DFT results

formula & system & theory & remark & AIM charge of the reacting P atom in the transition structure [e] & AIM charge of the reacting Ga atom in the transition structure [e] & AIM charge of the reacting O atom in the transition structure [e] & AIM charge of the reacting H atom in the transition structure [e] \\
\hline
clean GaP(110) & reaction H2O(g) → OH* + H* (dissociative adsorption; OH goes to the Ga atom and H to the P atom) at two bonded surface atoms (bare Ga and bare P), 1.25 nm² cell & r2SCAN+rVV10 & charges from the smooth valence density & -0.73 & 1.08 & -1.20 & 0.21 \\